| compound | symmetry | case | theory | remark | result |
|---|---|---|---|---|---|
| orthorhombic MgAu2 | Pnma | - | r2SCAN+rVV10 | - | modulus of rigidity 28 GPa; elastic modulus (E) 78 GPa |
| orthorhombic ZrNb2C2 | Immm | - | DFT (r2SCAN) | - | average volume per atom 14 Å^3/atom |
| tetragonal Ti2SnO6 | P42/mnm | - | an optimally tuned hybrid with spin-orbit coupling | - | theoretical electronic band gap 3.5 eV |
| rhombohedral Y4AuTe3 | R-3m | temperature: 300 | Boltzmann equation in r2SCAN+rVV10 | without scattering by electrons; metallic, and in good metals electrons carry most of the heat; the lattice part leaves out scattering by electrons, so may be too high | direction-averaged lattice thermal conductivity κL at 300 K from dispersion-corrected r2SCAN 4.3 W/(m·K); r2SCAN BTE phonon thermal conductivity κph in the direction of poorest heat conduction at 300 K 4.15 W/(m·K); highest-to-lowest directional ratio of lattice thermal conductivity κl at 300 K obtained by solving the BTE with r2SCAN force constants 1.14 |
| HfNb2Mo | F-43m | - | DFT (r2SCAN) | - | ΔEf 0.0 eV per atom |
| cubic In2Ge2O7 | - | - | DFT (r2SCAN) | - | modulus of rigidity 97 GPa; elastic modulus (E) 256 GPa |
| rhombohedral Sc3GaO6 | R-3 | - | G0W0 from r2SCAN (with r2SCAN's spin-orbit coupling added) | - | theoretical G0W0+SOC direct band gap 7.19 eV; theoretical minimum direct gap minus fundamental gap from G0W0 with spin-orbit coupling 0.08 eV |
| cubic Ca5Pd6Ge6(100) surface | Im-3m | - | DFT (r2SCAN) | - | surface energy per unit area 1.2 J m-2 |
| L12 HfIr3 | - | - | DFT (r2SCAN) | - | RMS Fermi velocity vF,rms 5.67 10⁵ m/s; Drude plasma frequency for E ∥ a 5.95 eV; ωp,b 5.95 eV; c-axis plasma frequency 5.95 eV |
| tetragonal Zr2CoGa8 | P4/mmm | - | DFT (r2SCAN) | - | RMS Fermi velocity vF,rms 6.54 10⁵ m/s; Drude plasma frequency for E ∥ a 5.61 eV; ωp,b 5.61 eV; c-axis plasma frequency 3.31 eV |
| MnP-type CrP | - | - | DFT (PBEsol) | - | theoretical electronic band gap 0.0 eV |
| orthorhombic AgPtSbS3 | P212121 | - | DD-r2SCANH with spin-orbit coupling | - | theoretical electronic band gap 1.3 eV |